DFT results

tantala(010) surface [Cmmm, no. 65], 13.1 Å thick layer; vdW-DF2; ionization potential: 5.69 eV
TiSiC2(11-20) surface [P3m1, no. 156], 4.9 Å thick layer; DFT-r2SCAN; ionization potential: 4.35 eV
ordered Sc0.5In0.5N(100) surface [C2/m, no. 12], 6.8 Å thick layer; DFT-PBE; ionization potential: 4.03 eV
ordered SnSe0.5S1.5 [P-3m1, no. 164], two-dimensional crystal, layer count 1; PBE+D3(BJ); ionization potential: 6.46 eV
ordered BiSbSe1.5Te1.5, V_Se^0 center (site 2 of 3) in a sheet, calculated in a cell of 20 atoms; DFT (LDA) (remark: doubtful); ionization potential: 5.02 eV
ordered Mo0.25W0.75S2, two-dimensional crystal; DFT-PBE; ionization potential: 5.76 eV
SnGe2STe2(010) surface [Cm, no. 8], 6.3 Å thick layer; DFT-PBE; ionization potential: 4.76 eV
cubic germanium monotelluride(100) surface, 18.0 Å thick layer; DFT-PBE (remark: doubtful: the cells may differ in a second way, such as a distortion that only some of them made, so their differences needn't come from the stated change); ionization potential: 4.21 eV
CsAlBr4 [Pnma], (001) surface, 5.1 Å film; HSE06@PBE; ionization potential: 7.63 eV
In2TeSe, sheet; WC (remark: doubtful); ionization potential: 5.43 eV
zirconium triselenide [P21/m, no. 11], two-dimensional crystal, layer count 1; r²SCAN+rVV10; ionization potential: 5.54 eV
periclase (magnesia), (110) surface plane, 6.0 Å thick layer; DFT-PBEsol; ionization potential: 4.74 eV [observed: MgO (Fm-3m): ionisation energy = 6.7 eV (MIES)]
t-zirconium dioxide(101) surface, 14.7 Å thick layer; r²SCAN+D3(BJ); ionization potential: 7.07 eV
HfSnO4(100) surface [P21/m, no. 11], 11.3 Å thick layer; DFT (LDA); ionization potential: 7.24 eV
CuNbO3 [R-3c], (11-20) surface, 7.7 Å film; DFT-PBEsol; ionization potential: 5.65 eV
Al2CTe(11-20) surface [R3m, no. 160], 5.4 Å thick layer; HSEsol; ionization potential: 4.80 eV